According to rev-vdW-DF2, an interstitial O atom in the subsurface layers of the Co/Si-terminated CoSi(100) slab (O coverage of 1.3 atoms/nm², most favorable site 2.15 to 4.3 Å beneath the surface) has a vertical offset of O above the highest atoms of the clean substrate of -2.92 angstrom, a shortest O–Si distance of 1.73 angstrom, a shortest O–Co distance of 1.85 angstrom and an atoms-in-molecules (AIM) charge of oxygen of -1.50 e.
According to DFT (LDA), La/Ta co-substituted rutile TiO₂ (1 La and 1 Ta per 16 f.u., each replacing one Ti) (energetically most favorable arrangement found, stress-free (P1), referred to the ideal rutile cell with a ≤ b) (remark: the same calculation in r2SCAN+rVV10 missed its lab check; the rutile cell is partly reconstructed; the rutile cell can't hold a distortion that may lower it; the cell is polar, so this may be a frozen ferroelectric's response; undoped rutile TiO2 comes out much too soft) has a frequency of the soft mode polarized along a of 146 cm⁻¹, a frequency of the b-polarised soft phonon of 106 cm⁻¹, a c-axis soft-mode frequency of 69 cm⁻¹, a fractional soft-mode contribution to ε_ion along a of 0.11, a b-axis soft-mode contribution normalized to the b-axis ionic dielectric constant of 0.14 and a Δε_soft/ε_ion along c of 0.18.
At the RPBE//rev-vdW-DF2 level, the reaction Zn(C2H5)(hfac)* → Zn(hfac)* + C2H5* on Rh(111) (hfac: hexafluoroacetylacetonate) shows an apparent activation barrier, referenced to the gas-phase reactant of 0.26 eV.
At the ωB97M-V/C-PCM//B3LYP-D4 level, the aqueous Si(OH)₂F-OSiH₃ + HCl reaction (Si–O cleavage, SiO₂ cluster model) (3 further explicit waters, etchant at 1 mol/L, its parts already together, a second alternative to the lowest path found, associative path) (remark: this method missed its lab check) shows a ΔG‡(25 °C, largest rise from reactants or any earlier minimum) of 101.3 kJ/mol.